First-principles data

Crystal & Space group & Case & Method & Remark & Result \\
\hline
Cr1 Fe1 Mn2 Ta2 & C2/m, no. 12 & - & BLYP & - & density of electronic states g(E) within roughly 0.2 eV on either side of the Fermi level 1.246 states/eV per atom; spin polarization near the Fermi level -10.70 %; highest spin magnetic moment among all atomic sites 1.334 μB \\
Au5 Ba1 Zn1 & I$\bar{4}$m2, no. 119 & - & DFT-r2SCAN & doubtful & density of electronic states g(E) within roughly 0.2 eV on either side of the Fermi level 0.347 states/eV per atom \\
dimolybdenum nitride & R$\bar{3}$m, no. 166 & at 4 GPa & DFT-HSE06 & - & density of electronic states g(E) within roughly 0.2 eV on either side of the Fermi level 0.384 states/eV per atom; average Fermi velocity 5.037 10⁵ m/s \\
AgErS2 & R-3m & on the lattice of KErS2 & PBEsol+SOC & - & density of electronic states g(E) within roughly 0.2 eV on either side of the Fermi level 1.310 states/eV per atom; highest spin magnetic moment among all atomic sites 2.547 μB; max. abs. orbital moment on a single atom 3.965 μB \\